Simulation summary

The (11-20) surface of RhCo (P-6m2) (9.2 Å film) was studied in LDA, where its magnetic moment equals 1.17 μB per atom.
MnSSe (P2/m) was studied in rev-vdW-DF2, where its magnetic moment equals 0.90 μB per atom.